DFT results

With r²SCAN, we obtain for ordered Hf0.5Ti0.5Ta0.5Nb0.5 (P4mm) a nearest-neighbour bond length d(Ti–Nb) of 2.81 angstrom, a nearest-neighbour bond length d(Ta–Nb) of 2.82 angstrom and a nearest-neighbour bond length d(Hf–Ta) of 3.00 angstrom.
Calculations on ordered YNiI0.5Br0.5 (P3m1) with r²SCAN+rVV10 yield a Ni–Ni nearest-neighbor distance of 2.30 angstrom, a nearest-neighbour bond length d(Y–Ni) of 2.86 angstrom, a nearest-neighbour bond length d(Y–Br) of 2.97 angstrom and a nearest-neighbour bond length d(Y–I) of 3.14 angstrom.
Calculations on TlLaCu2F8 (I422) with r²SCAN yield a nearest-neighbour bond length d(Cu–F) of 1.88 angstrom, a nearest-neighbour bond length d(La–F) of 2.43 angstrom and a nearest-neighbour bond length d(Tl–F) of 2.78 angstrom.
Calculations on MgPd2Al (P4/mmm) with r²SCAN yield a nearest-neighbour bond length d(Pd–Al) of 2.61 angstrom and a nearest-neighbour bond length d(Mg–Pd) of 2.78 angstrom.